Computed values

When MgB₂C₂ [Pnnm] is calculated with the RPA on formation and cohesion (on r2SCAN's orbitals), the RPA-calculated E_form is -0.25 eV atom⁻¹ and the RPA atomization energy per atom is 5.60 eV atom⁻¹.
We ran DFT-r2SCAN on Cu₂Co₂Pd₁₂S₇ [P4̄3m] and found that its ρ_calc is 8.30 g/cm3, its E_hull (compound itself excluded from the hull) is 36 meV atom⁻¹, its atomisation energy per atom is 4.08 eV atom⁻¹ and its electronic density of states at the Fermi level N(EF) is 0.31 per eV per atom.
When Zn2CoF6 [P-421m] is calculated with r2SCAN+U, the volume is 11.6 Å³/atom.
When the (111) surface plane of MoAl₁₂ [Im3̄] is calculated with DFT-r2SCAN, the surface energy σ is 1.30 J/m².